First-principles data

According to r2SCAN, interstitial Ir in beta-Si3N4 in P63/m (in its lowest form at each charge) (remark: the supercell may bias an open shell's anisotropy; not checked against measurements) has a strain derivative of the formation energy in charge state 0 under tensile biaxial strain in the (001) plane of -84 meV/%, a minimum ∂E<sub>form</sub>/∂ε over orientations, uniaxial tension along [100] with lateral relaxation, charge state 0 of -31 meV/% and a dE_f/dε for uniaxial stress ∥ [100] (ε > 0 in tension, q = 0, max. over orientations) of -12 meV/%.
At the HSE06 level, the Ag<sub>Ga</sub> defect in indium gallium zinc oxide (InGaZnO<sub>4</sub>) in P2/m, monoclinic (with its cations ordered, in its lowest form at each charge) (remark: the supercell may bias an open shell's anisotropy; not checked against measurements) shows a rate of change of the formation energy with equibiaxial tensile strain in (001), charge -1, Fermi level at the top of the valence band of -189 meV/% and a linear coefficient of E<sub>f</sub>(ε) for uniaxial stress in the [100] direction, ε > 0 in tension, charge state -1, ε<sub>F</sub> at the VBM of -35 meV/%.
At the HSE06 level, the P<sub>O</sub> defect in B1 magnesium monoxide (in its lowest form at each charge) (remark: the supercell may bias an open shell's anisotropy; not checked against measurements) shows a rate of change of the formation energy with equibiaxial tensile strain in (001), charge +1, Fermi level at the top of the valence band of -267 meV/%, a lowest slope of formation energy vs. tensile strain among defect orientations, uniaxial stress along [110], charge +1, Fermi level at the valence band maximum of -162 meV/% and a maximum strain derivative of the defect formation energy over orientations, uniaxial tension along [110], charge state +1, Fermi level at the VBM of -93 meV/%.
At the HSE06 level, the Sn<sub>Ti</sub> defect in anatase titanium(IV) oxide in I4<sub>1</sub>/amd, tetragonal (in its lowest form at each charge) (remark: the supercell may bias an open shell's anisotropy; not checked against measurements) shows a rate of change of the formation energy with equibiaxial tensile strain in (001), charge +1, Fermi level at the top of the valence band of -76 meV/%, a lowest slope of formation energy vs. tensile strain among defect orientations, uniaxial stress along [100], charge +1, Fermi level at the valence band maximum of -66 meV/% and a maximum strain derivative of the defect formation energy over orientations, uniaxial tension along [100], charge state +1, Fermi level at the VBM of 5 meV/%.